DFT results

TbLu3Fe4Si8 (Pm), face: (1 0 0) | r²SCAN | {100} Wulff area fraction 16 %
Pt4ThK (R32) | r²SCAN | {100} Wulff area fraction 20 %